Simulation summary

According to r2SCAN + Landauer transport, the fcc Cu(111) / Pnma Ru2Si(010) junction (listed from the bottom up, matched at 20:3 surface cells, strained by up to 1.8%, each crystal's close-packed rows turned from the last one's by 2°) (remark: this method missed its lab check on sharp joins of pure metals; an idealized interface) has a specific resistance of 1.19 fΩ m², a mean electron reflection probability (incident from the lower Cu) of 60.7 %, a mean electron reflection probability (incident from the upper Ru2Si) of 43.4 % and a Landauer conductance per area of 0.4382 ×10¹⁵ S/m².
At the PBEsol ΔSCF on r2SCAN geometries level, a nearest-neighbor Sn_Hf–Nᵢ pair in monoclinic hafnium oxide (charge -1, on the O site with 3 Hf at 2.04 to 2.14 Å, atom: O with 2 Hf at 2.01 to 2.06 Å and 1 Sn at 2.19 Å, 2.2 Å from the defect) (remark: such values missed their lab check) shows a core-level O 1s binding-energy shift (relative to the same site in the perfect crystal) of -0.39 eV and a core-level O 1s binding-energy shift (relative to the mean over O's sites in the perfect crystal) of -0.63 eV.